Simulation summary

Q: What does r2SCAN meta-GGA give for chalcopyrite-type BeSiP₂ (remark: signs depend on the cell's orientation)?
A: The piezoelectric strain coefficient (d14) is -1.9 pC/N and the piezoelectric strain coefficient (d36) is -1.6 pC/N.